[DFT (r2SCAN)] SrAg2F4 (Cmmm): Vzz at the Ag nucleus = 2.92 ×10²¹ V/m², η of the EFG at Ag = 0.67, Vzz at the Sr nucleus = -6.95 ×10²¹ V/m², η of the EFG at Sr = 0.57, Sr NQCC (absolute value) = 51.2 MHz, highest ν_NQR(Sr) = 8.31 MHz